Calculated properties

- Sc₄SnSiO₄ [Cmmm, orthorhombic]: r²SCAN+rVV10 (remark: doubtful: the cell and its end members may not have kept one structure) alloy formation enthalpy from the I4/mmm parent compounds Sc₂SnO₂ and Sc₂SiO₂ 3.949 meV/atom